DFT results

When tetragonal YTiTaIr2 in I-4m2 is calculated with r2SCAN meta-GGA, the bulk modulus is 171 GPa.

When monoclinic CrP2O7 in P21 is calculated with r2SCAN+U, the bulk modulus is 70 GPa.

When monoclinic PS in P21/c is calculated with r2SCAN+rVV10, the bulk modulus is 14 GPa.

We ran r2SCAN meta-GGA on Hf2Zr2Al3 in P6/mmm and found that its bulk modulus is 119 GPa.

When SrMg2Zn2Sn2 in R-3m is calculated with r2SCAN meta-GGA, the bulk modulus is 44 GPa.

We ran r2SCAN meta-GGA on TiCuB in Cmcm and found that its bulk modulus is 194 GPa.

We ran r2SCAN meta-GGA on LaPdAgSi2 in I-4m2 and found that its bulk modulus is 114 GPa.

We ran r2SCAN meta-GGA on rhombohedral Sr2Rh3Zn in R-3m and found that its bulk modulus is 100 GPa.